DFT results

With r2SCAN, we obtain for Pd6Ge2As (P-62m) a width of hyperbolic range of 0.00 eV and a mean interband ε2 from 800 to 2500 nm of 28.

With r2SCAN, we obtain for MgPtAl5 (P4/mmm) a width of hyperbolic range of 0.00 eV and a mean interband ε2 from 800 to 2500 nm of 56.

Calculations on YPd (No. 63) with r2SCAN yield a width of hyperbolic range of 0.00 eV and a mean interband ε2 from 800 to 2500 nm of 23.

With r2SCAN, we obtain for ScMgHf (P4/nmm) a width of hyperbolic range of 0.00 eV and a mean interband ε2 from 800 to 2500 nm of 47.

Calculations on Ca3RhAg (No. 69) with r2SCAN yield a width of hyperbolic range of 0.00 eV and a mean interband ε2 from 800 to 2500 nm of 30.

Calculations on EuZn5 (P6/mmm) with r2SCAN yield a width of hyperbolic range of 0.00 eV and a mean interband ε2 from 800 to 2500 nm of 38.

With r2SCAN, we obtain for Mo2Rh6Pt (No. 69) a width of hyperbolic range of 0.00 eV and a mean interband ε2 from 800 to 2500 nm of 96.

With r2SCAN, we obtain for BaMgAgZn2 (No. 44) a width of hyperbolic range of 0.00 eV and a mean interband ε2 from 800 to 2500 nm of 41.

Calculations on Y2HfZn6 (No. 191) with r2SCAN yield a width of hyperbolic range of 0.00 eV and a mean interband ε2 from 800 to 2500 nm of 29.

Calculations on SrAgAu2Ga2 (No. 164) with r2SCAN yield a width of hyperbolic range of 0.34 eV and a mean interband ε2 from 800 to 2500 nm of 17.

Calculations on Mg5Hf (No. 123) with r2SCAN yield a width of hyperbolic range of 0.00 eV and a mean interband ε2 from 800 to 2500 nm of 60.

Calculations on SrPtGe2 (No. 166) with r2SCAN yield a width of hyperbolic range of 0.00 eV and a mean interband ε2 from 800 to 2500 nm of 17.

With r2SCAN, we obtain for SrPd7Sn2P2 (C2/m) a width of hyperbolic range of 0.00 eV and a mean interband ε2 from 800 to 2500 nm of 28.

With r2SCAN, we obtain for SrPt2Ga (R-3m) a width of hyperbolic range of 0.00 eV and a mean interband ε2 from 800 to 2500 nm of 38.

Calculations on TiNbMo (Fmm2) with r2SCAN yield a width of hyperbolic range of 0.00 eV and a mean interband ε2 from 800 to 2500 nm of 57.

Calculations on Cs2YZn3F12 (No. 166) with r2SCAN yield a width of hyperbolic range of 0.69 eV and a mean interband ε2 from 800 to 2500 nm of 1.6.